Simulation summary

triclinic AlIn2AuO6 [P-1] | GGA-PBEsol | energy of formation: -1.56 eV per atom
LaRuGe3 [I4mm] | BEEF-vdW | energy of formation: -0.59 eV per atom
Ba2MgSeO6 [Fm-3m] | RPA@r²SCAN | energy of formation: -2.31 eV per atom
orthorhombic ordered W1.5Mo3.5Ta [Immm] | SG4 | energy of formation: -0.10 eV per atom
monoclinic SnAs [C2/m] | optB88-vdW | energy of formation: -0.06 eV per atom
hexagonal Hf2Mn2Al3 [P6/mmm] | HSE (remark: not the ground state) | energy of formation: -0.17 eV per atom
monoclinic ZnTa2O6 [C2/m] | AM05 (remark: doubtful: it includes the strain energy of another functional's geometry) | energy of formation: -2.40 eV per atom
CaAl2Cu4 [I4/mmm] | r²SCAN | energy of formation: -0.25 eV per atom
monoclinic HfNbSi2CGe3 [Cm] | r²SCAN | energy of formation: 0.11 eV per atom
rhombohedral CdCN2 [R-3m] | DFT-LDA | energy of formation: 1.34 eV per atom
tetragonal Cu2NiSiS4 [I-42m] | SevenNet-l3i5 (machine-learned potential) (remark: not the ground state) | energy of formation: -0.41 eV per atom
tetragonal Ni2AgGe [P4/mmm] | rVV10 | energy of formation: 0.06 eV per atom
rhombohedral IrPt3Rh4 [R-3m] | HSE | energy of formation: 0.03 eV per atom
monoclinic CaTl2Br4 [C2/m] | GGA-PBEsol | energy of formation: -1.45 eV per atom
Fr2Na3Br2Cl3 [Cm] | OFR2 | energy of formation: -1.89 eV per atom
tetragonal Sc4AuAg3 [P4/mmm] | MS0 | energy of formation: -0.57 eV per atom
Hf2PtS6 [P-3m1] | MACE-MPA-0+D3(BJ) (machine-learned potential) | energy of formation: -1.27 eV per atom
cubic LaYIr4 [F-43m] | r²SCAN | energy of formation: -0.80 eV per atom
triclinic Sr2MoWO6 [P-1] | GGA-PBEsol | energy of formation: -2.50 eV per atom
VNi [P4/mmm] | HSE | energy of formation: -0.11 eV per atom
tetragonal YScZn6 [P4/mmm] | MS0 | energy of formation: -0.31 eV per atom
NbTi3Si4 [Pmm2] | PET-OMat-S (machine-learned potential) | energy of formation: -0.46 eV per atom
Al5P2As3 [C2] | DFT-LDA (remark: doubtful: it includes the strain energy of another functional's geometry) | energy of formation: -0.52 eV per atom
monoclinic Zn4SeS2Te [Cm] | N12 | energy of formation: -0.59 eV per atom